DFT results

## PbCd$_{2}$S$_{2}$Te (space group P3m1), keeping the Cd$_{2}$HgS$_{2}$Te lattice
TPSSh results
computed smallest valence-to-conduction band gap at the same k-point: 1.475 eV